| crystal | symmetry | case | method | remark | conduction-band effective mass [mₑ] |
|---|---|---|---|---|---|
| Mo3S3SeTe2 | Cm | - | rev-vdW-DF2 | - | 0.74 |
| GeLa4O10Zr | Amm2 | - | rSCAN | - | 0.65 |
| C30H18 | P21/c | at a pressure of 6 GPa | HSE06+D3 | - | 1.27 |
| CSe2 | P42/mnm | - | HSE06+D3 | doubtful: it relaxed to a cell whose proportions differ from the given one's by over 8% | 1.23 |
| CrO8RbS2 | P-3 | - | HSE06 | doubtful | 7.23 |
| B3N2P | Fmm2 | - | rev-vdW-DF2 | doubtful: the gap is so narrow that the bands may be inverted | 0.45 |
| As2O3 | R3m | - | SCAN+rVV10 | - | 0.42 |
| AuCaGeNaS4 | C2 | biaxially strained by -3% in the (010) plane | PBEsol | - | 0.52 |